Computed values

r²SCAN run on low-density a-InGaZnO4 (ρ = 5.24 g/cm³), O atom (neighbours Zn at 1.92 Å (which has 4 O), Zn at 1.99 Å (4 O), In at 2.03 Å (4 O), Zn at 2.32 Å (4 O); 3.57 Å from the defect) at an O vacancy holding one H (charge 0; as H on metal; the missing O was bonded to 2 In and 2 Zn; nearest metals In at 1.8 Å, In at 2.2 Å, Zn at 2.3 Å, Zn at 2.5 Å and Ga at 4.0 Å) (remark: not checked against measurements; a learned potential made the glass; this form is never the stable one in HSE06) finished: ¹⁷O Fermi contact term = -47.7 MHz, ¹⁷O hyperfine principal value (smallest in magnitude) = -37.5 MHz, ¹⁷O hyperfine principal value (intermediate in magnitude) = -37.5 MHz, ¹⁷O hyperfine principal value (largest in magnitude) = -68.0 MHz